Computed values

[r2SCAN] SrTi3Au5 (space group Pmma, No. 51): magnetic moment per atom = 0.00 μB/atom
[r²SCAN+U] CoBO3 (space group R-3c, No. 167): atomic volume = 7.8 Å^3/atom
[r2SCAN] SrSnO (space group C2/m): density = 5.19 g/cc, formation energy with respect to competing phases = 62 meV per atom, E_coh = 4.55 eV/atom, DOS at EF = 0.08 per eV per atom
[r2SCAN] RbSnBi (space group P63mc, No. 186), treated as non-magnetic: density = 5.55 g/cc, E_coh = 2.45 eV/atom
[r2SCAN] BiNbO4 (space group P3, No. 143): density = 4.83 g/cc, formation energy with respect to competing phases = 148 meV per atom, E_coh = 5.50 eV/atom [measured: BiNbO4 (phase not stated): density 7.297 g/cm³ (from XRD lattice parameters)]
[r2SCAN] Nb5N4 (space group Pmn21, No. 31): density = 8.28 g/cc, formation energy with respect to competing phases = 52 meV per atom, E_coh = 6.89 eV/atom, DOS at EF = 0.27 per eV per atom
[PBEsol] CsRbTe (space group P-62m): shear modulus = 7 GPa, Young's modulus E = 18 GPa
[r²SCAN+rVV10] Al3CO2 (space group R-3m, No. 166): atomic volume = 10.1 Å^3/atom